Simulation summary

| formula | space group | system | theory | remark | result |
|---|---|---|---|---|---|
| rhombohedral copper chromium disulfide | R3m, #160 | point defect Zn_Cr, sublattice concentration 1/7 | PBEsol | - | net spin moment of the cell 17.02 μB; largest spin moment on one atom 2.764 μB |
| trigonal GaAlN2 | P3m1, #156 | point defect Cd_Al (site 1 of 2), sublattice concentration 1/8 | HSEsol | doubtful | net spin moment of the cell 1 μB |
| Al6InGeP6As2 | P1 | middle pair | PBE | doubtful | net spin moment of the cell 0.317 μB; largest spin moment on one atom 0.023 μB |
| Sc3InO6 | R3 | neutral In vacancy, 40-atom cell | WC | - | net spin moment of the cell 3 μB; largest spin moment on one atom 0.564 μB |